[r2SCAN] magnesium beryllium telluride (MgBeTe₂) (I4̄2d, No. 122): mean atomic volume = 28 Å³ per atom
[r2SCAN] V7Mn6Fe2 (I4/mmm): mean atomic volume = 13 Å³ per atom